DFT results

Compound  Space group  Case  Functional  Remark  Result
Ti4C3  Cmmm  -  HSE  -  electronic DOS in a window of about ±0.2 eV centered on the Fermi energy 0.362 states/eV per atom
Re5Ga  Cmmm  -  rev-vdW-DF2  -  electronic DOS in a window of about ±0.2 eV centered on the Fermi energy 0.991 states/eV per atom
Ba2MgInZn2Ga4  C222  -1.5% biaxial strain in the (001) plane, other dimensions held  PBEsol+D3(BJ)  doubtful  electronic DOS in a window of about ±0.2 eV centered on the Fermi energy 0.421 states/eV per atom
Si5C3  R3m  -  r2SCAN+D3(BJ)-ATM  -  electronic DOS in a window of about ±0.2 eV centered on the Fermi energy 0.152 states/eV per atom
MoSSe  P2_1/m  -  r2SCAN+rVV10  -  electronic DOS in a window of about ±0.2 eV centered on the Fermi energy 0.199 states/eV per atom
Sn8PbSi  I-4  -  r2SCAN+SOC  -  electronic DOS in a window of about ±0.2 eV centered on the Fermi energy 0.038 states/eV per atom
Hf2Cr3Mn  R-3m  +1.2% uniaxial strain along [11-20]  r2SCAN+rVV10  -  electronic DOS in a window of about ±0.2 eV centered on the Fermi energy 0.572 states/eV per atom; E_strained − E_unstrained 1.353 meV per atom; tension-positive uniaxial stress 2.558 GPa
ZrLiAg  P4/nmm  -  GGA-PBEsol  -  electronic DOS in a window of about ±0.2 eV centered on the Fermi energy 0.442 states/eV per atom; free-carrier plasma energy averaged over all directions 3.369 eV; ωp (basal plane) 3.265 eV; ħω_p,c 3.568 eV; ⟨ρλ⟩ (orientational average) 21.57 10⁻¹⁶ Ω m²; ρλ perpendicular to the c-axis 23.61 10⁻¹⁶ Ω m²
CrMn2Ni  P4/mmm  +1.5% uniaxial strain along [100]  LAK  -  electronic DOS in a window of about ±0.2 eV centered on the Fermi energy 1.136 states/eV per atom; average Fermi velocity 2.027 10⁵ m/s; DOS spin polarization near EF 4.25 %; highest spin moment of any atom 3.615 μ_B
Rh3Zn  P4/mmm  on the lattice of Cu3Zn  HSE12  -  electronic DOS in a window of about ±0.2 eV centered on the Fermi energy 0.460 states/eV per atom; average Fermi velocity 6.135 10⁵ m/s
TiWRhAl3  Amm2  -  GGA-PBEsol  -  electronic DOS in a window of about ±0.2 eV centered on the Fermi energy 0.590 states/eV per atom; GH 71.98 GPa; aggregate Young's modulus Y (VRH) 189.0 GPa; free-carrier plasma energy averaged over all directions 3.022 eV; ⟨ρλ⟩ (orientational average) 18.20 10⁻¹⁶ Ω m²; VRH Poisson's ratio 0.313
La2PtSi3  Imm2  -  r²SCAN  -  electronic DOS in a window of about ±0.2 eV centered on the Fermi energy 0.390 states/eV per atom
ZrNbSi  Ima2  on the lattice of ZrWSi  rSCAN  -  electronic DOS in a window of about ±0.2 eV centered on the Fermi energy 0.541 states/eV per atom
Ru4Al3Sn  Pmmm  -  HSE  -  electronic DOS in a window of about ±0.2 eV centered on the Fermi energy 0.507 states/eV per atom; GH 121.1 GPa; aggregate Young's modulus Y (VRH) 307.2 GPa; VRH Poisson's ratio 0.269; longitudinal sound velocity vl (polycrystalline) 6.523 km s⁻¹; polycrystalline transverse sound velocity 3.668 km s⁻¹
TaN  P-62m  -  r2SCAN+SOC  -  electronic DOS in a window of about ±0.2 eV centered on the Fermi energy 0.088 states/eV per atom
Ru2Cu2Zn3Cd  Fmmm  +2% biaxial strain in the (001) plane  AM05  -  electronic DOS in a window of about ±0.2 eV centered on the Fermi energy 0.465 states/eV per atom; E_strained − E_unstrained 9.841 meV per atom; half-trace of the in-plane stress tensor (compression negative) 5.063 GPa